Q: What does harmonic transition-state theory on optB88-vdW//rev-vdW-DF2 give for the loss of one H atom from adsorbed CH<sub>3</sub>CH to the Rh(111) surface, leaving CH<sub>3</sub>C* and H* (remark: the same calculation in rev-vdW-DF2 missed its lab check on barriers)?
A: The log₁₀ of the forward rate constant k<sub>f</sub> (s⁻¹) at 200 °C is 13.0, the log₁₀ of the forward rate constant k<sub>f</sub> (s⁻¹) at 300 °C is 13.0, the log₁₀ of the forward rate constant k<sub>f</sub> (s⁻¹) at 400 °C is 13.0 and the common logarithm of the rate constant of the back reaction in s⁻¹ per site, at 300 °C and unit coverages is 5.8.

Task: estimate the r2SCAN with semicore states result for an In atom (bonded to 6 O at 2.07 to 2.28 Å) in amorphous In-Ga-Zn-O (In:Ga:Zn = 3:1:1) (quenched, defect-free, sample ID 2) (remark: such values missed their lab check, which had only other elements; a learned potential made the glass).
Answer: ¹¹⁵In NQCC (C_Q) -213 MHz